First-principles data

When the B_Si–H complex near the interface between SiO2 and the polar faces of 4H-SiC (distance from interface 1 3.7 Å, within 4H-SiC, (0001) Si-face in contact with SiO2) is calculated with r2SCAN (remark: one site in one model; shallow levels aren't counted), the stable charge state across the 4H-SiC band gap is 0.00 e.